compound  symmetry  case  functional  remark  result
Hf2Ru  I4/mmm  -  DFT-PBEsol  -  N(E) within ~0.4 eV of EF 0.963 states/eV per atom
tetragonal Pd2Pt9Ru  P4/mmm  Au(Pt) defect (site 1 of 4), 1 of 18 replaced  TM  -  N(E) within ~0.4 eV of EF 1.415 states/eV per atom
trigonal Mo3TaS7Te  P3m1  V(Mo)× defect (site 3 of 3), 36 atoms/cell  DFT-HSE06  doubtful: the average over energy may be far from the value at the Fermi level itself, and can even change the other way  N(E) within ~0.4 eV of EF 0.246 states/eV per atom
orthorhombic Fe5Sb4  Imm2  -  DFT-HSE06  -  N(E) within ~0.4 eV of EF 0.328 states/eV per atom; near-EF spin polarization -13.07 %; maximum local spin moment 3.060 μB
CaCu2Sb2O4Se2  C2/m  -  rVV10  -  N(E) within ~0.4 eV of EF 0.436 states/eV per atom
monoclinic Ta3Zr2Ge4  P21/c  Sc(Ta) defect (14-fold site), 1 of 12 replaced  r2SCAN+SOC  -  N(E) within ~0.4 eV of EF 0.295 states/eV per atom
trigonal Ir2Ba4O9  P-3m1  -  DFT-r2SCAN  -  N(E) within ~0.4 eV of EF 0.276 states/eV per atom; near-EF spin polarization -73.19 %; maximum local spin moment 0.932 μB
tetragonal Al4Cu3Ru  P4/mmm  In(Al) defect, 1 of 16 replaced  DFT-PBEsol  -  N(E) within ~0.4 eV of EF 0.344 states/eV per atom
C11b PdTi2  -  Mo(Ti) defect, 1 of 18 replaced  SCAN+rVV10  -  N(E) within ~0.4 eV of EF 0.756 states/eV per atom
monoclinic Ga3BN2As2  Cm  As(i)× defect, 32 atoms/cell  DFT-PBEsol  -  N(E) within ~0.4 eV of EF 0.111 states/eV per atom
cubic AlCu4Zr  F-43m  -  MGGAC  -  N(E) within ~0.4 eV of EF 0.523 states/eV per atom
rhombohedral Pt3SrBa3  R-3  V(Sr)× defect, 28 atoms/cell  DFT-r2SCAN  -  N(E) within ~0.4 eV of EF 0.495 states/eV per atom
rhombohedral Al7Ag  R-3m  H(i)× defect, 32 atoms/cell  DFT-HSE06  -  N(E) within ~0.4 eV of EF 0.297 states/eV per atom
trigonal Y3PBi2  P-3m1  P(Bi)× defect, 24 atoms/cell  rMS-RPBEl  -  N(E) within ~0.4 eV of EF 0.201 states/eV per atom
rhombohedral Rh2V3Ta3  R32  v(Rh)× defect, 32 atoms/cell  DFT-HSE06  -  N(E) within ~0.4 eV of EF 0.633 states/eV per atom
cubic GaPdCoTi  F-43m  -  DFT-PBEsol  -  N(E) within ~0.4 eV of EF 0.863 states/eV per atom; near-EF spin polarization -6.12 %; maximum local spin moment 0.479 μB
Ca3Pt2Ge3  P21/m  neutral C interstitial, 32-atom cell  DFT-PBEsol  -  N(E) within ~0.4 eV of EF 0.473 states/eV per atom
MgCuSi  P31m  neutral Si vacancy (next to 6 Cu and 3 Mg), 27-atom cell  DFT (LDA)  -  N(E) within ~0.4 eV of EF 0.349 states/eV per atom
Cu4Ge2S2Te3Se  P1  -  DFT-PBEsol  -  N(E) within ~0.4 eV of EF 0.306 states/eV per atom; energy of mixing ΔE_mix (reference states: Cu2GeSSe2 and Cu2GeSTe2, both in space group Imm2) 6.509 meV/atom
tetragonal Au2Y5Sb  I4/mcm  In(Au) defect, 1 of 8 replaced  DFT-PBEsol  -  N(E) within ~0.4 eV of EF 0.867 states/eV per atom
MoCuO4-III  -  -  OFR2  not the ground state  N(E) within ~0.4 eV of EF 0.127 states/eV per atom; near-EF spin polarization -4.61 %; maximum local spin moment 0.605 μB
orthorhombic NiHfGe  Pnma  -  vdW-DF3-opt2  -  N(E) within ~0.4 eV of EF 0.399 states/eV per atom
Ta4CoP  P4/mcc  As substituting for P, 1 in 4  optB88-vdW  -  N(E) within ~0.4 eV of EF 0.715 states/eV per atom
D022 Pd3V  I4/mmm  -  DFT-HSE06  -  N(E) within ~0.4 eV of EF 0.481 states/eV per atom; near-EF spin polarization 23.88 %; maximum local spin moment 1.516 μB